Computed values

Calculations on TaAu2CuSe4 (space group P-42m, tetragonal) with GGA-PBE yield a conduction-band effective mass of 0.26 m₀.
With r2SCAN meta-GGA, we obtain for BaPbSi2O6 (space group Cmcm) a conduction-band effective mass of 0.89 m₀.
Calculations on CrPbSe2 (space group Cmcm, orthorhombic) with r2SCAN meta-GGA yield a conduction-band effective mass of 0.47 m₀.
With r2SCAN+D4, we obtain for AgC4N3 (space group Ima2, orthorhombic) a conduction-band effective mass of 7.84 m₀.
Calculations on AuBaP (space group P213, cubic) with r2SCAN+rVV10 yield a conduction-band effective mass of 0.52 m₀.
Calculations on SnMgGeO5 (space group C2/c, monoclinic) with r2SCAN meta-GGA yield a conduction-band effective mass of 0.33 m₀.
With r2SCAN meta-GGA, we obtain for BiCl3 (space group P63/m, hexagonal) a conduction-band effective mass of 0.80 m₀.
With r2SCAN meta-GGA, we obtain for half-Heusler HfCoSb (space group F-43m) a conduction-band effective mass of 1.30 m₀.
Calculations on Ba2PbWO6 (space group Fm-3m) with r2SCAN meta-GGA yield a conduction-band effective mass of 1.75 m₀.
Calculations on HfZnN2 (space group P3m1, trigonal) with r2SCAN meta-GGA yield a conduction-band effective mass of 1.04 m₀.
With r2SCAN meta-GGA, we obtain for Li2Mg4O5 (space group P-3m1) a conduction-band effective mass of 0.43 m₀.
With r2SCAN+rVV10, we obtain for ZnLi2S2 (space group P-4m2, tetragonal) a conduction-band effective mass of 0.37 m₀.
With r2SCAN+rVV10, we obtain for Tl3SeI (space group R-3, rhombohedral) a conduction-band effective mass of 0.41 m₀.
Experimentally, CuI (F-43m) has an electron mass of 0.33 m_e (weighted average over directions). With r2SCAN meta-GGA, we obtain for tetragonal CuI a conduction-band effective mass of 0.24 m₀.
Calculations on CsSbO2 (space group C2/c, monoclinic) with r2SCAN+rVV10 yield a conduction-band effective mass of 1.34 m₀.
Calculations on GeTe3I2 (space group P-3m1, trigonal) with r2SCAN meta-GGA yield a conduction-band effective mass of 0.24 m₀.
With r2SCAN+rVV10, we obtain for ZrCs2O3 (space group Cmcm, orthorhombic) a conduction-band effective mass of 0.92 m₀.
Calculations on Mg2Sb (space group P-3m1, trigonal) with r2SCAN+rVV10 yield a conduction-band effective mass of 0.28 m₀.
Calculations on YTl2SbS4 (space group P2/m, monoclinic) with GGA-PBE yield a conduction-band effective mass of 0.26 m₀.
Calculations on SnIn2CaO6 (space group R3, rhombohedral) with r2SCAN meta-GGA yield a conduction-band effective mass of 0.27 m₀.
Calculations on GaZn2SbO6 (space group R3, rhombohedral) with r2SCAN meta-GGA yield a conduction-band effective mass of 0.26 m₀.
Calculations on Cu2GaBSe4 (space group I-4) with r2SCAN meta-GGA yield a conduction-band effective mass of 0.15 m₀.
Calculations on double perovskite LuBa2SbO6 (carriers: electrons) with HSE06 with spin-orbit coupling where it matters yield a conduction-band effective mass of 0.36 m₀.
Calculations on Fe2Se3 (space group Cc) with r2SCAN meta-GGA yield a conduction-band effective mass of 3.66 m₀.